Computed values

clean Cu(111), surface Cu atom (bonded to 9 Cu, and to Al of the adsorbate; level with the adsorbate-free surface's top heavy atom; one of 2 alike) beside intact adsorbed AlMe2(OiPr), coverage 0.67 per nm² | r²SCAN+rVV10 | shortest Cu-Cu bond distance 2.48 Å | maximum Cu–Cu bond length 2.57 Å | r(Cu_surf–Al_ads) 2.68 Å